monoclinic ZrO2, complex of a silicon atom occupying a zirconium lattice site and a chlorine atom occupying an oxygen lattice site, charge 0, spin 1/2, on the O site with 3 Zr at a mean 2.09 Å, about C1 symmetry, nucleus: Si with 5 O at 1.72 to 1.86 Å and 1 Cl at 2.35 Å, part of the defect, 4.67 Å from the atom with the most spin by HSE06 (remark: this charge is never the stable one; the isotropic part lacks core polarization) => A_iso(²⁹Si) -0.16 MHz, anisotropic HF interaction constant b for ²⁹Si (defined by A∥ = a + 2b) -0.07 MHz
amorphous mixed oxide of indium, gallium and zinc in the atomic proportions 1:4:1, O atom (bonded to 3 Ga and 1 Zn; to 2 Ga and 1 Zn without the defect; 3.34 Å from the defect) at interstitial H (charge -1; as a hydroxyl; nearest metals Ga at 2.5 Å, Zn at 2.5 Å, Ga at 2.5 Å, Ga at 2.5 Å and Ga at 2.7 Å) by r²SCAN (remark: such values missed their lab check; a learned potential made the glass; metals trap two of the electrons, and in HSE06 such forms are almost never as stable as charge +1; includes a lasting rearrangement of the glass) => ¹⁷O C_Q -1.94 MHz, quadrupolar asymmetry 0.07
Nb in Im-3m, interstitial palladium (Pd(i)) diffusion by r²SCAN (remark: this method missed its lab check) => maximum saddle-point energy along the path, referenced to the guest atom on a substitutional site 3.44 eV
bare θ-TaN(0001), ending in Ta, surface Ta atom (bonded to 3 N, and to Cl of the adsorbate; level with the adsorbate-free surface's top heavy atom; one of 2 alike) beside reacted SiMe3Cl (split into C2H6Si (on Ta), CH3 (on Ta) and Cl (on Ta)), coverage 1.12 × 10¹⁴ cm⁻² by RPBE ΔSCF on r2SCAN+rVV10 geometries (remark: its lab check passed, but had no case like this; the surface is metastable, as it has a lower form; its calibration, in a metal, may not carry over; other products may be lower) => Ta 4f7/2 core-level binding energy (CLBE, Fermi-level reference, aligned to one measured peak) 22.68 eV
reaction NH3* + F* → NH2* + HF* on Si-terminated Mo5Si3(110) by rev-vdW-DF2 (remark: not checked against measurements) => reaction energy at infinite separation of the adsorbed species 0.62 eV
amorphous SiO2 with one OH group to six Si (modelled as Si36O75H6), reaction Si-O + CH3OH → Si-OCH3 + H-O of one molecule with one Si-O bond, at one 1.64 Å bond picked as typical, with the attacked Si bonded to 4 O, and the leaving O to 2 Si at an angle of 132° to the bond by rev-vdW-DF2 on r2SCAN+rVV10 geometries (remark: the same calculation in r2SCAN+rVV10 missed its lab check on reaction energies; the glass is a bond-switching model; includes a lasting rearrangement of the glass) => net reaction energy E_rxn (reference: molecule in vacuum and empty glass matrix, negative values favorable) 0.76 eV
N2H4 adsorbed on hydroxylated bixbyite In2O3(111), with 3.4 bridging OH per nm², coverage 0.56 per nm², intact by r2SCAN+rVV10 => deformation energy of the substrate 0.34 eV, molecular deformation energy on adsorption 0.12 eV, interaction energy between the deformed adsorbate and the deformed surface -1.92 eV, Ec^nl contribution to E_ads -0.26 eV, zero-point energy change upon adsorption (ΔZPE) 0.09 eV, harmonic wavenumber of the highest-frequency adsorbate mode 3528 1/cm
Σ3 (111)[1-10] symmetric tilt grain boundary in L12 Al3Sc, elongated normal to the grain boundary at 0 K with transverse dimensions constrained, 40-site bicrystal of least width 5.8 Å, boundaries separated by 12 Å, 450 eV plane-wave cutoff, strain based on the clean bicrystal's length, positive values tensile by PBEsol => stress along the loading direction at 18% strain 14.7 GPa, stress along the loading direction at 19.5% strain 14.9 GPa, stress along the loading direction at 20.25% strain 12.9 GPa
initially bare tetragonal SrTiO3(001), SrO-ended, after adsorbing 2.5 HCl per nm², 1.21 nm² cell by r2SCAN+rVV10 => mean Bader charge before modification of surface Sr bonded to 1 Cl of the added atoms 1.61 e, mean Bader charge of surface Sr bonded to 1 added Cl, after modification 1.63 e, initial mean bond distance to back-bonded O neighbours, intact bonds, for surface Sr that takes up 1 added Cl 2.676 Å, average length of the unbroken Sr–O back bonds after surface modification, for surface Sr atoms with 1 added Cl attached 2.747 Å
α-Ge, complex of substitutional antimony and substitutional boron, lowest formation energy configuration for each q by r²SCAN => relaxation volume ΔV_rel of the 0 charge state -10.6 Å3, rate of change of formation energy with (001) in-plane biaxial tensile strain at charge 0 62 meV/%, minimum ∂E_form/∂ε over orientations, uniaxial tension along [110] with lateral relaxation, charge state 0 26 meV/%, dE_f/dε for uniaxial stress ∥ [110] (ε > 0 in tension, q = 0, max. over orientations) 34 meV/%
amorphous InGaZnO4 of low density (4.75 g/cm³), O atom (bonded to 2 In and 1 Zn; 3.00 Å from the defect) at two interstitial H from a split H2 (charge 0; as one H on metal and a hydroxyl; the metals nearest to either H are In at 1.7 Å, Zn at 2.4 Å, Zn at 2.4 Å, In at 2.8 Å and Zn at 3.4 Å) by LAK on r2SCAN geometries (remark: such values missed their lab check; a learned potential made the glass; the structure isn't a minimum in HSE06) => ¹⁷O C_Q 3.55 MHz
WOF4 + SiH(CH3)3 → WH(O)F3 + SiF(CH3)3 TS (ligand exchange, gas phase), on the singlet potential energy surface by ωB97X-D3(BJ) => length of the breaking W–F bond 2.09 Å, bond order (Mayer) of the W–F bond undergoing cleavage 0.43, length of the breaking Si–H bond 1.75 Å, bond order (Mayer) of the Si–H bond undergoing cleavage 0.38, r(W–H) for the bond being formed 1.81 Å, forming-bond W-H Mayer BO 0.54
amorphous indium gallium oxide with an atomic In:Ga ratio of 3:1, O atom (bonded to 1 In and 2 Ga; 3.88 Å from the defect) at an O vacancy holding one H (charge +1; as H on metal; the missing O was bonded to 3 In and 1 Ga; nearest metals Ga at 1.8 Å, In at 2.2 Å, In at 2.3 Å, In at 2.8 Å and Ga at 3.4 Å) by HSE06 on r2SCAN geometries (remark: such values missed their lab check; a learned potential made the glass) => ¹⁷O C_Q 4.82 MHz
hcp Ru(0001) / 4 atomic planes of hcp Ti(0001) / CsCl-type RuAl(110) junction, bottom layer first, near-coincidence cell with 12, 10 and 6 surface unit cells, strain no more than 3.7%, twist angles between neighbouring crystals' close-packed directions θ1 = 27°, θ2 = 21° by LAK + Landauer transport (remark: the same calculation in r2SCAN missed its lab check on sharp joins of pure metals; an idealized interface) => AR 3.15 fΩ m², average probability that an electron coming from the lower Ru is reflected 84.5 %, averaged electron reflection probability from the overlying RuAl side 80.6 %, area-normalised Landauer conductance, G/A 0.2622 ×10¹⁵ S/m²
amorphous mixed oxide of indium, gallium and zinc in the atomic proportions 5:1:6, In atom (with a share of the trapped electrons; neighbours O at 2.10, 2.42, 2.48, 2.49 and 2.56 Å; nearest metal Zn at 2.52 Å; 2.66 Å from the defect) at interstitial H (charge -1; as a hydroxyl; nearest metals Zn at 2.3 Å, Zn at 2.6 Å, In at 2.7 Å, In at 2.9 Å and In at 2.9 Å) by HSE06 ΔSCF on r2SCAN geometries (remark: not checked against measurements; a learned potential made the glass; it may ionize in a larger cell; metals trap two of the electrons, and in HSE06 such forms are almost never as stable as charge +1; includes a lasting rearrangement of the glass; without the cell's charged background, about 0.2 eV higher per unit of positive charge) => In 3d core-level shift (CLS) from the mean In binding energy in the pristine film -0.26 eV
reaction Ru(EtCp)2* → Ru(EtCp)* + (EtCp)* on Al-terminated RuAl(100) precovered with 1.9 CH3CH(CH2)CH3 per nm², surface cell area 1.61 nm² by rev-vdW-DF2 (remark: this method missed its lab check on clean surfaces' barriers; the path may rise further; only an estimate, as no saddle converged) => activation energy from the adsorbed reactant 2.60 eV, ETS relative to the gas-phase reactant 1.46 eV
tetragonal (P42/nmc) phase of ZrO2 with cation-site Y on 3.12% of cation sites and anion-site H on 1.56% of anion sites, relaxed lattice parameters and positions (zero stress), one Zr31YO63H SQS, no configurational averaging by PBEsol (remark: not checked against measurements) => mean optical dielectric constant 5.57
ordered GeSe0.75S0.25 in P-1, niobium atom occupying a germanium lattice site, ordered alloy, Wyckoff 2i, site coordination 1 S + 2 Se, d_avg = 2.53 Å by r2SCAN+rVV10 => Nb–S nearest-neighbour bond length for charge +2 2.39 Å, off-center distance of the Nb dopant, charge state +2 0.48 Å, Nb–S nearest-neighbour bond length for charge +1 2.51 Å, off-center distance of the Nb dopant, charge state +1 0.54 Å, Nb–S nearest-neighbour bond length for charge 0 2.54 Å, off-center distance of the Nb dopant, charge state 0 0.75 Å
acetone adsorbed on Si(111), with one H on each top Si atom, adsorbed without dissociation, 0.87/nm² by rev-vdW-DF2//r2SCAN+rVV10 (remark: not checked against measurements; at best metastable, as a reacted form is lower in r2SCAN+rVV10) => adsorption energy E_ads (negative = exothermic) -0.24 eV
HfO2:Sc (Pca2₁, 6.25% cation-site substitution, 1.56% of O sites vacant for charge balance), εxx = εyy = -3% referred to the polar phase's (111) plane, this phase's own lowest-energy orientation, one SQS realization, Hf30Sc2O63 by r2SCAN+rVV10 => average effective coordination number of Sc 6.3, d_mean(Sc), bond length 2.111 Å, average effective coordination number of Hf 6.7, d_mean(Hf), bond length 2.106 Å, average effective coordination number of O 3.4, d_mean(O), bond length 2.105 Å
amorphous indium gallium oxide with an atomic In:Ga ratio of 1:1, O atom (neighbours Ga at 1.88 Å (which has 4 O), Ga at 1.93 Å (4 O), Ga at 1.95 Å (4 O); 2.36 Å from the defect) at an O vacancy holding one H (charge +1; as H on metal; the missing O was bonded to 2 In and 2 Ga; nearest metals Ga at 2.1 Å, In at 2.2 Å, Ga at 2.4 Å, In at 2.9 Å and In at 3.4 Å) by HSE06 ΔSCF on r2SCAN geometries (remark: not checked against measurements; a learned potential made the glass; the structure isn't a minimum in HSE06; without the cell's charged background, about 0.2 eV higher per unit of positive charge) => O 1s core-level shift (CLS) from the mean O binding energy in the pristine film 1.35 eV
monoclinic HfO2, complex of a lithium interstitial defect and a silicon atom occupying a hafnium lattice site, charge 0, spin 1/2, about C1 symmetry, nucleus: O with 1 Li at 2.04 Å and 3 Hf at 2.10 to 2.15 Å, 2.87 Å from the atom with the most spin by HSE06 (remark: this charge is never the stable one) => principal component of A(¹⁷O) with the smallest absolute value -28.6 MHz, ¹⁷O principal hyperfine coupling constant (middle by magnitude) -28.8 MHz, ¹⁷O principal hyperfine coupling constant (largest in magnitude) -43.9 MHz, core-polarisation term of the isotropic ¹⁷O HFCC 3.54 MHz
β-Ga2O3 in C2/m, palladium atom occupying a gallium lattice site, charge 0, spin 1/2, on the Ga site with 6 O at a mean 2.00 Å, about C1 symmetry, nucleus: Ga with 6 O at 1.89 to 2.10 Å, 3.08 Å from the atom with the most spin by DD-PBE0 on HSE06 geometries (remark: the isotropic part lacks core polarization) => A_iso(⁶⁹Ga) -23.2 MHz, ⁶⁹Ga anisotropic hyperfine parameter b (A∥ = a + 2b) 0.58 MHz
BN in F-43m, complex of a hydrogen interstitial defect and a magnesium atom occupying a boron lattice site, lowest formation energy configuration for each q by r²SCAN (remark: not checked against measurements) => relaxation volume ΔV_rel of the 0 charge state 12.4 Å3, rate of change of formation energy with (001) in-plane biaxial tensile strain at charge 0 -476 meV/%, minimum ∂E_form/∂ε over orientations, uniaxial tension along [110] with lateral relaxation, charge state 0 -259 meV/%, dE_f/dε for uniaxial stress ∥ [110] (ε > 0 in tension, q = 0, max. over orientations) -219 meV/%
(11-20)-oriented α-AlF3, reaction Al* + TMEDA(g) → Al(TMEDA)* (TMEDA = tetramethylethylenediamine) at a top Al atom (originally bonded to 5 F), 1.39 nm² surface cell by HSE06-D3(BJ)//r2SCAN+rVV10 (remark: not checked against measurements) => reaction energy of the ligand uptake step -2.89 eV
wurtzite ZnO in P63mc, Os on Zn's site, charge +1, spin 3/2, about Cs symmetry, nucleus: O with 3 Zn at 1.95 to 2.07 Å and 1 Os at 1.96 Å, 1.96 Å from the atom with the most spin, mean of 2 alike by r2SCAN on HSE06 geometries (remark: the ground state is unsure; in a test radical the isotropic part was over 25% off the all-electron value) => isotropic hyperfine interaction with the oxygen-17 nucleus -16.8 MHz, axial component of the ¹⁷O hyperfine tensor, (A∥ − A_iso)/2 3.78 MHz
reaction Pt(CH3)2(CO)2(g) + 1/3 H2(g) → Pt(s) + 1/3 C2H4(g) + 2 CO(g) + 4/3 CH4(g) by r2SCAN+rVV10//rev-vdW-DF2 (remark: this method missed its lab check, putting depositions too far uphill) => reaction energy without zero-point or thermal corrections 0.01 eV, reaction free energy at 200 °C with each gas at 1 bar -1.45 eV, reaction free energy at 300 °C with each gas at 1 bar -1.74 eV, reaction free energy at 400 °C with each gas at 1 bar -2.01 eV
HBr on a bare zinc-blende-phase ZnS(110) slab, coverage 0.82 per nm², reacted: split into Br (on Zn) and H (on S), 1 Br-H bond opened by r2SCAN+rVV10 (remark: this method missed its lab check; other products may be lower) => reactive adsorption energy from the gas (negative if exothermic) -0.67 eV
α-cristobalite SiO2(101) surface with 4.9 single silanol groups/nm², reaction O-BBr2* + H2O → O-BBr(OH)* + HBr (co-reactant's ligand exchange; following O-H* + BBr3 → O-BBr2* + HBr; the grafted B is bonded to one O of the surface), 1.63 nm² supercell by r2SCAN+rVV10 => highest occupied level of the slab relative to the vacuum level after the reaction and removal of any gaseous product -7.81 eV, slab LUMO energy relative to vacuum after the reaction step (any gaseous product removed) -1.44 eV, net change over the step in the simulation cell's out-of-plane dipole (positive outwards, initial surface to final surface, any gas-phase product removed) 0.22 e Å
amorphous mixed oxide of indium, gallium and zinc in the atomic proportions 2:3:1, H atom (neighbours Ga at 1.87 Å (which has 4 O), In at 1.95 Å (5 O); nearest O at 2.40 and 2.56 Å) at interstitial H (charge -1; as H on metal; nearest metals Ga at 1.9 Å, In at 1.9 Å, Ga at 3.0 Å, Ga at 3.2 Å and Ga at 3.3 Å) by HSE06 on r2SCAN geometries (remark: such values missed their lab check, which had only other elements; a learned potential made the glass; usually not the lowest form at this charge; the sign means little, as η is near 1) => C_Q (e²qQ/h) of ²H 0.029 MHz, quadrupolar asymmetry 0.98
bond-breaking step H2O* → OH* + hydrogen adatom on molybdenum (321) with a preadsorbed CO density of 9.0 nm⁻², surface cell area 1.11 nm² by harmonic transition-state theory on RPBE//rev-vdW-DF2 (remark: the layer rearranges into a higher form than its reference, and a lower one may exist; the layer has a lower arrangement that the search missed; the search may have missed a lower arrangement of the layer) => lg(k_fwd/s⁻¹) at 200 °C 3.3, lg(k_fwd/s⁻¹) at 300 °C 5.0, lg(k_fwd/s⁻¹) at 400 °C 6.3
C_O-H complex near the a-HfO2/a-InGaZnO4 interface, a-InGaZnO4 side of interface 1, d = 6.7 Å by HSE06 (remark: one site in one model; the passivant doesn't stay bonded at the defect) => net spin moment, q = +2 1 μ_B, largest atomic Hirshfeld spin population, on C, charge state +2 0.42 μ_B